Computed values

Compound  Symmetry  Case  observed  Method  Remark  CBM depth below vacuum [eV]
hexagonal KSnAs (10-10)  P6_3mc, No. 186  3.6 Å slab  -  GGA-PBEsol  -  3.70
titania-B (001)  -  12.5 Å slab  TiO2 (rutile, P42/mnm): electron affinity = 3.9 eV (approximate)  GGA-PBEsol  -  4.43
CuInSe2  R3m  (11-20) surface, 8.3 Å film  CuInSe2 (chalcopyrite, I-42d): electron affinity = 4.58 eV (300 K)  GGA-PBE  -  4.55
schiavinatoite (BNbO4)  -  (110) slab, 4.4 Å slab  -  HSE06@PBE  -  4.57
hexagonal Tl3Cl2I (11-20)  P-6m2, No. 187  9.2 Å slab  -  GGA-PBE  -  2.75
CsCl-type RbI  Pm-3m  (110) surface, 15.4 Å film  RbI (Fm-3m): electron affinity = 1.2 eV  HSE  -  1.42
Zn3PbSi2Cl18  -  atomically thin sheet  -  GGA-PBEsol  -  6.09
wurtzite aluminium phosphide (10-10)  -  10.1 Å slab  -  HSE  doubtful: the step to a band edge, which was taken from another method's bands, may not hold here  3.60
Al2TeSe  R3m  sheet, 1 layer  -  PBE+D3(BJ)  doubtful  3.61
trigonal GaAlNP (11-20)  P3m1, No. 156  5.3 Å slab  -  DFT-LDA  -  4.68
magnesia (001)  -  8.4 Å slab  MgO (rocksalt, Fm-3m): electron affinity = 0.85 eV (300 K)  WC  -  1.55
BiSbTe3  -  atomically thin sheet  -  revPBE+D3(BJ)  -  4.02
orthorhombic dicalcium cuprate (010)  Immm, No. 71  7.6 Å slab  -  GGA-PBEsol  -  3.49
tetragonal Mg3ZnO4 (110)  P4/mmm, No. 123  4.2 Å slab  -  r²SCAN+D4  -  2.08
rhombohedral ZnHgSeTe (11-20)  R3m, No. 160  4.3 Å slab  -  r²SCAN  -  3.55
KHgSb  P63/mmc  (11-20) surface, 7.2 Å film  -  GGA-PBEsol  -  3.64
monoclinic WMoS2Se2  Pm, No. 6  atomically thin sheet, thickness of 2 layers  -  GGA-PBE  -  3.89
monoclinic Na5Cl3Br2 (100)  C2/m, No. 12  13.6 Å slab  -  GGA-PBEsol  -  2.01
trigonal In2NP (11-20)  P3m1, No. 156  3.8 Å slab  -  PBE+D3(BJ)  -  3.73
rhombohedral antimony(III) sulfide  R-3m, No. 166  atomically thin sheet, thickness of 2 layers  -  PBE+D3  -  4.94
Bi2Te3  R-3m  sheet, 3 layers  Bi2Te3 (R-3m): electron affinity = 5.2 eV  vdW-DF-cx  -  4.56
elemental silicon (110)  -  7.7 Å thick hydrogen-passivated film  -  GGA-PBEsol  -  3.63
trigonal Al2PAs (11-20)  P3m1, No. 156  7.9 Å slab  -  HSE  -  3.61
orthorhombic In5As3Sb2 (100)  Imm2, No. 44  6.8 Å slab  -  DFT-LDA  -  4.48